{"compound": "In4AlN3P2(11-20) slab", "space_group": "No. 160", "system": "d_slab = 5.5 Å", "method": "DFT-r2SCAN", "surface energy per unit area [J m⁻²]": 0.67}
{"compound": "HfTiSe3Te", "space_group": "No. 6", "system": "neutral point defect V_Se (site 1 of 3), 24 atoms/cell", "method": "r2SCAN+D3(BJ)", "electronic DOS in a window of about ±0.4 eV centered on the Fermi energy [states/eV per atom]": 0.462}
{"compound": "RhZn2Al6(10-10) slab", "space_group": "No. 189", "system": "d_slab = 6.1 Å", "method": "DFT-r2SCAN", "workfunction [eV]": 4.51}
{"compound": "Ti4AlGeN2", "space_group": "P-6m2", "system": "(11-20) surface, 6.0 Å film", "method": "DFT-PBEsol", "surface energy per unit area [J m⁻²]": 2.31}
{"compound": "Zn7Al", "space_group": "No. 187", "method": "HISS", "electronic DOS in a window of about ±0.4 eV centered on the Fermi energy [states/eV per atom]": 0.171}
{"compound": "Mn3Ir2Pt10Ga", "space_group": "No. 99", "system": "intermediate pair configuration", "method": "DFT (LDA)", "remark": "doubtful: it includes the strain energy of another functional's geometry", "pair binding energy (negative = bound) [eV]": 0.122}
{"compound": "La4Co2PdAuC2", "space_group": "No. 139", "method": "mBEEF", "electronic DOS in a window of about ±0.4 eV centered on the Fermi energy [states/eV per atom]": 0.514}
{"compound": "HfIrCoAl", "space_group": "No. 119", "method": "BLYP", "magnetization M [μB/atom]": 0.25}
{"compound": "Y6P2As3Sb", "space_group": "No. 12", "method": "DFT-r2SCAN", "ΔEf [eV atom⁻¹]": -1.76}
{"compound": "La3AuZn2", "system": "(110)-oriented slab, ~8 Å thick, outermost Au replaced by Ag", "method": "DFT-r2SCAN", "electronic DOS in a window of about ±0.2 eV centered on the Fermi energy [states/eV per atom]": 1.027}
{"compound": "γ-TiAl", "space_group": "P4/mmm", "system": "Ru substituting for Ti, 1 in 16", "method": "DFT-r2SCAN", "unit cell dimension a [Å]": 2.798, "c-axis length [Å]": 4.053, "average of the 12 shortest interatomic distances from the doping site [Å]": 2.785, "volumetric strain based on volume per atom [%]": -1.179}
{"compound": "Co2CuAl2(110) slab", "space_group": "No. 139", "system": "d_slab = 4.0 Å", "method": "DFT-r2SCAN", "remark": "doubtful: it includes the strain energy of another functional's geometry", "surface energy per unit area [J m⁻²]": 1.67}